When an atomically thin sheet of O3-CoO2 (1-layer) is calculated with r2SCAN+D3(BJ), the density of states within about 0.2 eV of the Fermi level is 0.639 states/eV per atom, the spin polarisation near the Fermi level is -99.97 % and the largest spin moment on one atom is 0.708 μB.
We ran GGA-PBEsol on a Mg-for-vanadium substitution in Na3VF6 (sodium vanadium fluoride) [P21/c] (sublattice concentration 1/4) and found that its net spin moment of the cell is 5 μB and its largest spin moment on one atom is 1.370 μB.
When Mg3ZrAu2 intermetallic [Pmc21] is calculated with GGA-PBEsol, the density of states within about 0.4 eV of the Fermi level is 0.514 states/eV per atom, the shear modulus (Hill average) is 27.48 GPa, the Young's modulus (Hill average) is 73.45 GPa, the Poisson's ratio (Hill average) is 0.336, the longitudinal speed of sound in a polycrystal is 3.690 km/s and the transverse speed of sound in a polycrystal is 1.832 km/s.
When the (001) surface of ScAlGe (scandium aluminum germanide) [I4/mmm] (13.7 Å slab) is calculated with LDA, the work function is 3.70 eV.
When K2Na2PbO4 (potassium sodium lead oxide) [C2/m] is calculated with HSE06, the density is 4.300 g/cm³, the mean distance to the nearest neighbour is 2.288 Å, the lattice constant a is 12.50 Å, the lattice constant b is 3.544 Å, the lattice constant c is 8.703 Å and the β of the conventional cell is 127.6 °.
We ran r²SCAN on the (110) surface of Ti3IrO [Cmcm] (11.4 Å film) (remark: doubtful: the cells may differ in a second way, such as a distortion that only some of them made, so their differences needn't come from the stated change) and found that its surface energy is 2.22 J/m2.
We ran HSE06 on a Bi-for-Se substitution in MgCd2SSe2 [Imm2] (sublattice concentration 1/10) and found that its calculated widest gap near the Fermi level is 0.853 eV, its calculated gap between filled and empty levels is 0.853 eV, its net spin moment of the cell is 1 μB and its largest spin moment on one atom is 0.297 μB.
When a W-for-In substitution in beta-InSe (sublattice concentration 1/16) is calculated with rev-vdW-DF2 (remark: doubtful: the moment doesn't fit the electron count, so bands are partly filled on this k-mesh), the net spin moment of the cell is 0.556 μB and the largest spin moment on one atom is 0.361 μB.
When the (010) surface of La2AgSi2 [C2/m] (4.4 Å film) is calculated with PET-OMAD-S (machine-learned potential), the surface energy is 1.02 J/m2.
We ran GGA-PBEsol on Ga10AlInSb8As4 [P1] and found that its formation energy is -0.15 eV/atom.
We ran r²SCAN on the (111) surface of Ba6Sr2Pd intermetallic [Fm-3m] (21.6 Å slab) and found that its surface energy is 0.28 J/m2.
We ran LDA on the (100) surface of YNbSi [P4/nmm] (11.9 Å film) (remark: doubtful: it includes the strain energy of another functional's geometry) and found that its surface energy is 2.01 J/m2.